{"compound": "Mg₂CdO₃", "space_group": "P2/m", "method": "WC", "volume per atom [Å³ per atom]": 10.9}
{"compound": "TaRu2", "space_group": "P6422", "method": "DFT (PBEsol)", "volume per atom [Å³ per atom]": 15.0}